Simulation summary

SrMgPt2Zn (space group I-4m2, tetragonal), Y(Sr), 1 in 5 by DFT-HSE06 → near-Fermi-level density of states (DOS, window half-width ≈ 0.4 eV) 0.310 states/eV per atom
Ga2Al2S2Te3Se (space group P1) by DFT-PBEsol → formation enthalpy -0.54 eV per atom